Computed values

Task: estimate the GGA-PBEsol result for neutral interstitial N (N(i)) in FeIr3 (Pm-3m, No. 221) (supercell of 32 atoms) (remark: doubtful).
Answer: largest shift of a host atom 0.132 Å